First-principles data

bare monoclinic HfO2(-111), one impact of a neutral 5 eV O atom, incident along the normal, on a line that passes 0.80 Å from O 1.2 Å below the top and 1.59 Å from Hf 1.2 Å below the top, slab at 0 K by r²SCAN molecular dynamics (remark: not checked against measurements; one trajectory, not a mean) => relaxed depth of the O that stays (below the host's highest atom, negative above it) 0.200 Å, number of the slab's bonds left broken (between the atoms that remain, after relaxing) 0.00
F/NH-terminated amorphous Si3N4 (4.3 F nm⁻², 4.3 NH nm⁻²), reaction N-H* + HfCl4 → N-HfCl3* + HCl, 1.16 nm² supercell, gas pressure 10 Pa by transition-state theory on rev-vdW-DF2//r²SCAN+rVV10 (remark: this method missed its lab check on sticking probabilities; its edge-sharing tetrahedra may be unusually reactive; one patch of a glass that a learned potential made; the slab has a lower form; with estimated vibrations) => log10 of the net rate per site in s⁻¹, ignoring competing reactions (150 °C) -3.1, log10 of the net rate per site in s⁻¹, ignoring competing reactions (250 °C) -2.5, log10 of the net rate per site in s⁻¹, ignoring competing reactions (350 °C) -2.1, log10 of the net rate per site in s⁻¹, ignoring competing reactions (450 °C) -1.7
α-Al2O3 [R-3c, rhombohedral], selenium atom occupying an oxygen lattice site (Se_O), net magnetization 1 μB (q = +1), 0 μB (q = 0) by DFT-r2SCAN (remark: one charge is never the lowest (negative U); this method missed its lab check) => transition level above valence band (+1/0) 1.65 eV, transition level below conduction band (+1/0) 5.50 eV
gas-phase abstraction Ni(tmeda)Cl2 + CH3 → Ni(CH3N(CH3)CH2CHN(CH3)CH3)Cl2 + CH4, tmeda: tetramethylethylenediamine by ωB97X-D3(BJ) => C-H distance (reacting bond in the first reactant) 1.11 Å, C-H Mayer bond order (reacting bond in the first reactant) 0.93, Hirshfeld charge on the Ni in the first reactant 0.28 e, Hirshfeld charge on the C at the reaction site in the first reactant -0.02 e
clean C54-TiSi2(001) surface, MoOCl4 adsorbed, 1.57 nm² supercell, gas pressure 10 Pa by transition-state theory on optB88-vdW//r²SCAN+rVV10 (remark: not checked against measurements; a lower, reacted state exists; the slab has a lower form) => log10 of the equilibrium fractional coverage by the intact molecule, ignoring reactions (250 °C) 0.0
gas-phase electron-impact dissociative ionization CoI(CO)2 + e⁻ → CO⁺ + CoI(CO) + 2e⁻ by CCSD(T)//ωB97X-D3(BJ) (remark: not checked against measurements) => thermochemical threshold energy at 0 K 15.03 eV
the reaction 2 RuAl(s) + Al(CH3)3(g) → Ru2Al3(s) + 3/4 C(s) + 9/4 CH4(g) by optB88-vdW//rev-vdW-DF2 (remark: this method missed its lab check, putting depositions too far uphill) => electronic reaction energy -1.95 eV, reaction free energy with each gas at 1 bar (200 °C) -2.24 eV, reaction free energy with each gas at 1 bar (300 °C) -2.30 eV, reaction free energy with each gas at 1 bar (400 °C) -2.36 eV
Heusler Rh2CuSn [Fm-3m, cubic], r2SCAN-optimized geometry by HSE06 + Boltzmann transport with a constant mean free path (remark: the same calculation in r2SCAN missed its lab check) => ordinary weak-field Hall coefficient at 295 K (negative if electron-like) 4.12 ×10⁻¹⁰ m³/C
Σ31 (7-32)[11-2] symmetric tilt grain boundary in CsCl-type NiAl by PBEsol + Landauer transport (remark: the same calculation in r2SCAN missed its lab check on pure metals' clean boundaries; a lower structure may exist) => specific resistance 0.508 fΩ m², mean electron reflection probability 34.3 %, Landauer conductance per area 0.6747 ×10¹⁵ S/m²
gas-phase dissociative ionization e⁻ + IrCp(PMe3) → IrCp + PMe3⁺ + 2 e⁻ by ωB97M-V//ωB97X-D3(BJ) (remark: not checked against measurements) => thermochemical threshold energy at 0 K 10.65 eV
Si, interstitial iridium (Ir_i), charge 0, spin 1/2, about Cs symmetry, nucleus: Si with 1 Ir at 2.33 Å and 4 Si at 2.33 to 2.60 Å, with the most spin by PBEsol on HSE06 geometries (remark: the isotropic part lacks core polarization) => isotropic ²⁹Si hyperfine coupling a -16.3 MHz, axial ²⁹Si hyperfine coupling b (A∥ = a + 2b) -15.7 MHz
the gas-phase dissociation ZrF2(NMe2)2⁺ → ZrF2(NMe2)⁺ + NMe2 by ωB97M-V//ωB97X-D3(BJ) (remark: not checked against measurements) => dissociation energy at 0 K 2.75 eV
amorphous mixed oxide of indium, gallium and zinc in the atomic proportions 2:1:1, O atom (of a hydroxyl; neighbours Ga at 1.95 Å (which has 5 O), Ga at 1.99 Å (6 O), Zn at 2.38 Å (5 O); H at 0.973 Å; 0.97 Å from the defect) at an O vacancy holding two H (charge +2; as one H on metal and a hydroxyl; the missing O was bonded to 4 In; nearest metals In at 2.0 Å, In at 2.3 Å, In at 2.4 Å, In at 2.7 Å and In at 3.6 Å) by DFT-r2SCAN (remark: not checked against measurements; a learned potential made the glass; without the cell's charged background, about 0.2 eV higher per unit of positive charge; with the core hole its sign may differ) => initial-state O 1s binding-energy shift (relative to its element's mean in the defect-free film) 1.23 eV, initial-state O 1s binding-energy shift (relative to the same atom without the defect) 1.85 eV
monoclinic HfO2(010) between W(110) electrodes, W atom (bonded to 14 W at 2.69 to 3.19 Å; 4.4 Å into the electrode from the electrode's outer plane) in a stack by r²SCAN ΔSCF (remark: atoms' shifts narrowly missed their lab check; one small model of the interface) => core-level W 4f7/2 binding energy (from the Fermi level, calibrated to one measured line) 31.03 eV, core-level W 4f binding-energy shift (relative to the mean line inside the electrode) 0.00 eV
intermediate of the gas-phase reaction Hf(CH3O)3Cp + HOSiH2OSiH2OH → Hf(OSiH2OSiH2OH)(CH3O)2Cp + CH3OH, singlet, whose only reacting bonds are the old Hf-O and the old H-O and the new Hf-O and the new H-O, off the path; path: direct proton transfer from the second OH; second reactant: a molecular model of a pair of neighbouring silanols; surface modeled: silica by ωB97X-D3(BJ) => Hf-O distance (bond that the reaction forms) 2.42 Å, Hf-O Mayer bond order (bond that the reaction forms) 0.38, H-O distance (shorter bond that the reaction forms) 0.97 Å, H-O Mayer bond order (shorter bond that the reaction forms) 0.93, H-O distance (longer bond that the reaction forms) 3.57 Å, H-O Mayer bond order (longer bond that the reaction forms) 0.00
amorphous SiO2 slab bearing 4.1 OH per square nanometer of surface, band of the skeletal bend at N bonded to two C and Si (mixed with the skeletal bend at Si bonded to two C, N and O; one mode per cell) at the reacting site after the step O-H* + SiMe3(NMe2) → O-SiMe2(NMe2)* + CH4, computational cell 1.5 nm² in area by DFT-PBEsol (remark: not checked against measurements; one small patch, and a learned potential made the glass; the product may have lower forms; less sure, as it couples to atoms that were held; rough, from few k-points) => infrared intensity (per cell, summed over both in-plane directions) 200 km/mol
bare TiN(100), reaction W(CO)6 → W(CO)5* + CO* at a full inhibitor layer of butanethiol (bound by BuSH → C4H9S* + ½ H2; 5.6 per nm²), less one molecule per cell,, 1.78 nm² cell by rev-vdW-DF2//r²SCAN+rVV10 (remark: not checked against measurements; other bonds change too; the reference layer relaxed to a lower form) => reaction energy (from the separated reactants to the adsorbed products) 1.35 eV
amorphous indium-zinc oxide (1:1 In:Zn), O atom (bonded to 3 In and 1 Zn; 2.83 Å from the defect) at an O vacancy (charge +2; the missing O was bonded to 2 In and 2 Zn; nearest metals Zn at 2.3 Å, In at 2.5 Å, In at 2.7 Å, Zn at 3.1 Å and Zn at 3.2 Å) by DFT-r2SCAN (remark: not checked against measurements; a learned potential made the glass; without the cell's charged background, about 0.2 eV higher per unit of positive charge; with the core hole its sign may differ) => initial-state O 1s binding-energy shift (relative to its element's mean in the defect-free film) 0.45 eV, initial-state O 1s binding-energy shift (relative to the same atom without the defect) 0.31 eV
O_i in a-In-Ga-O (In:Ga = 3:1), at a site where it rests at charge 0 as a peroxide ion, with O bonded to In at 2.16 Å, In at 2.25 Å, In at 2.45 Å, and O bonded to Ga at 2.01 Å, In at 2.10 Å by DFT-HSE06 (remark: a learned potential made the glass; not checked against measurements, and a related check on crystals missed; a single hole may be bound too weakly; one site in one model; a lower form of another sort isn't counted) => transition level below conduction band (0/-1) -0.24 eV, transition level below conduction band (-1/-2) 1.24 eV, transition level above valence band (0/-1) 2.47 eV, transition level above valence band (-1/-2) 0.99 eV
gas-phase dissociative electron attachment e⁻ + Rh(cod) → Rh⁻ + cod, cod: 1,5-cyclooctadiene by PBE0-D3(BJ)//ωB97X-D3(BJ) (remark: not checked against measurements; an atom's spin-orbit lowering may be too small) => thermochemical threshold energy at 0 K 1.91 eV
Ir thermal ALD process IrCl3/1,3-cyclohexadiene on Ir(111), doses: 10 Pa for 2 s then 100 Pa for 10 s, with 5 s purges, chd: 1,3-cyclohexadiene by a mean-field microkinetic model on r²SCAN+rVV10//rev-vdW-DF2 (worse than guessing on published processes) (remark: this model missed its lab check; no growth of Ir, with solid C favoured; that may be false, as this functional puts deposition too far uphill) => net Ir growth per cycle (300 °C) 0.11 atoms/nm²
gaseous B(iPr)Cl2 by PBE0-D3(BJ) => dipole moment 1.52 D, HOMO energy -8.62 eV, calculated HOMO-LUMO gap 7.35 eV, zero-point energy 263.8 kJ/mol, standard entropy at 298 K 372 J/(mol K), harmonic wavenumber of the strongest infrared band 916 cm-1
Ir(111)/w-ZnO(0001)/Ir(111) capacitor in short circuit, 8 cation layers thick, fcc Ir strained to match the film, abrupt interfaces, single domain, layers numbered along the polarization direction by r²SCAN+rVV10 (remark: not checked against measurements) => density of states at the Fermi level in cation plane 7 0.014 per eV per cation, density of states at the Fermi level in cation plane 8 0.069 per eV per cation
filled skutterudite BaOs4Sb12, r2SCAN-optimized geometry by r²SCAN + spin-orbit coupling + Boltzmann transport with a constant mean free path (remark: the same calculation in r2SCAN missed its lab check) => ordinary weak-field Hall coefficient at 295 K (negative if electron-like) 3.16 ×10⁻¹⁰ m³/C